ωB97M-V//r2SCAN+rVV10 run on α-AlF3(01-12) at its fivefold site, reaction Al* + F* + SiBr4(g) → AlBr* + SiFBr3(g) at a top Al atom (originally bonded to 5 F), 1.92 nm² cell (remark: not checked against measurements; a state may be metastable) finished: reaction energy of ligand uptake = 0.46 eV
RPBE//r2SCAN+rVV10 run on clean α-Al₂O₃(0001) surface, reaction Al* + Hacac(g) → Al(acac)* + H* (on O) at a top Al atom (originally bonded to 3 O), lateral cell area of 1.37 nm² (remark: not checked against measurements) finished: reaction energy of ligand uptake = -1.68 eV